DFT results

AgPt (P4/mmm)
functional: GGA-PBEsol
remark: doubtful: the cell and its end members may not have kept one structure
mixing enthalpy (reference states: Pt and Ag, both in space group Fm3̄m): 61.30 meV atom⁻¹